Calculated properties

Within r2SCAN+rVV10 with HSE06 band edges, rhombohedral SbSiTe3 (space group R-3) is found to have a p type limit above valence band of -0.52 eV.
Within r2SCAN with HSE06 band edges, RuP3 (space group P-1) is found to have a p type limit above valence band of -0.32 eV and a n type limit below conduction band of -0.67 eV.
Within r2SCAN with HSE06 band edges, orthorhombic strontium orthogermanate (Sr2GeO4) (space group Pna21) is found to have a p type limit above valence band of 1.35 eV.
triclinic PtSi3P2 (space group P1) was studied in r2SCAN with HSE06 band edges, where its p type limit above valence band equals 0.28 eV and its n type limit below conduction band equals -0.39 eV.